| Compound | Space group | Case | Theory | Computed direct band gap [eV] |
|---|---|---|---|---|
| AuRbC₂(110) slab | P4/mmm, tetragonal | 15.8 Å film | HSE12+SOC | 2.942 |
| Pb4S3Se | P21/m | (100) surface, 7.9 Å film | hybrid DFT (HSE06) | 1.832 |